{"compound": "Pt5Ni4Co", "space_group": "P4/mmm", "method": "EAM (force field)", "volume [Å³/atom]": 12.7}
{"compound": "SnPbGe4Si10", "space_group": "Amm2, no. 38", "system": "+1.5% biaxial strain parallel to (010)", "method": "DFT-r2SCAN", "maximum distance from Pb to its first-shell neighbors [Å]": 2.642, "strain along the (010) plane normal [%]": -0.640}